Computed values

Crystal, Space group, Case, Functional, QTAIM atomic charge q(In) [e], Local magnetic moment on In [μ_B], Relaxation volume ΔV_rel [Å3], Shortest In-Si interatomic distance [Å], Shortest In-Ti interatomic distance [Å]
TiSi, "Pnma, orthorhombic", substitutional indium impurity at the titanium site, r²SCAN, 0.52, 0, 8.2, 2.59, 3.09